Simulation summary

Crystal	System	Theory	Remark	Band center of the lowest minority-spin Mn d-derived CB state above the valence-band maximum [eV]	Bottom of the lowest Mn d level in the minority-spin channel of the conduction band, relative to the valence band maximum [eV]	top of the lowest manganese d level, minority spin, in the conduction band, above the valence band edge [eV]	Filling of the lowest minority-spin manganese d level in the conduction band [%]	Localization on Mn of the lowest minority-spin Mn d level in the CB [%]
4H-SiC (P63mc) with Mn on 6.25% of the Si sites (3.0×10²¹ cm⁻³)	periodic array of neutral dopants, site beside 4 C (quasi-cubic), at the undoped r2SCAN lattice, site symmetry 3m, no spin-orbit coupling	HSE06 on r²SCAN geometries	not checked against measurements; another form is close in energy, and other methods may prefer it	4.36	3.20	5.39	0.0	63
4H-SiC (P63mc) with Mn on 2.78% of the Si sites (1.3×10²¹ cm⁻³)	periodic array of neutral dopants, site beside 4 C (quasi-cubic), at the undoped r2SCAN lattice, site symmetry 3m, no spin-orbit coupling	HSE06 on r²SCAN geometries	not checked against measurements; another form is close in energy, and other methods may prefer it	4.04	3.71	4.34	0.0	66
SnO2 (P42/mnm) with Mn on 4.17% of the Sn sites (1.1×10²¹ cm⁻³)	periodic array of neutral dopants, at the undoped r2SCAN lattice, no spin-orbit coupling	LAK on r²SCAN geometries	not checked against measurements	2.71	2.69	2.73	0.0	87